DFT results

crystal  space group  system  functional  result
orthorhombic Zn2MgCdO4  #38  -  PBEsol  theoretical density 5.110 g/cm^3; average nearest-neighbor distance ⟨dNN⟩ 1.989 Å; a-axis length 3.319 Å; cell parameter along the b axis 7.854 Å; unit-cell parameter c 8.265 Å; average nearest-neighbor distance around Zn (CN = 4) 1.984 Å
trigonal WNbSe3Te  #156  P replacing Se (site 3 of 3), -1% (0001) epitaxial strain, dopant fraction 1/12  rev-vdW-DF2  substitution energy 1.0 eV
PbGe3  P-4m2  Sb substituting for Pb, 1 in 8  PBEsol  a-axis length 4.226 Å; unit-cell parameter c 6.048 Å; ⟨d⟩ from the doped site to its 4 NNs 2.674 Å; lattice volume change on a per-atom basis 0.179 %
rhombohedral RhRu  #166  neutral Rh vacancy, periodic cell with 32 atoms  TPSS  density of states within about 0.4 eV of the Fermi energy 1.211 states/eV per atom